Simulation summary

1. amorphous SiO<sub>2</sub>–Ti<sub>3</sub>Pt interface: r2SCAN with HSE06 band edges (remark: a learned potential made the glass; doubtful) Schottky barrier to the valence band 5.57 eV
2. film of cubic Pd<sub>3</sub>Sn(110) on orthorhombic P(010): r2SCAN+rVV10 (remark: this method failed a lab check: work of separation) work of separation per unit area 2.08 J m⁻²
3. cubic ScPdSb(110)/cubic GaAs(110): r2SCAN+rVV10 with HSE06 band edges valence band offset (ScPdSb relative to GaAs) 0.729 eV, conduction band offset (ScPdSb relative to GaAs) -0.177 eV
4. amorphous ZrO<sub>2</sub>–Tc<sub>3</sub>Y interface: DFT-r2SCAN (remark: a learned potential made the glass) separated-electrode WF 3.18 eV, unrelaxed W<sub>sep</sub> 3.71 J m⁻²